Q: What does r2SCAN+rVV10 shifted to the HSE06 gap give for TlScIn2Br6 (R-3)?
A: The refractive index perpendicular to the c axis at 589 nm is 2.27 and the index of refraction along c at a wavelength of 589 nm is 2.25.

Q: What does r²SCAN give for Mn4CuGaC2 (P-6m2, hexagonal)?
A: The manganese 3d occupation number per atom is 5.6, the Mn 3d-band center vs. E_F (occupied states) is -2.89 eV, the copper 3d occupation number per atom is 9.7, the Cu 3d-band center vs. E_F (occupied states) is -2.93 eV, the gallium 4s occupation number per atom is 1.2 and the Ga 4s-band center vs. E_F (occupied states) is -6.87 eV.